Calculated properties

According to GW (G₀W₀@LDA), H [Cmmm, #65] (applied [010]–[100] shear of +1.5%) has a calculated band gap of 14.09 eV. In the lab, unstrained H2 (solid, P63/mmc) shows an optical gap of 11.1 eV (solid hydrogen, absorption edge, approximate).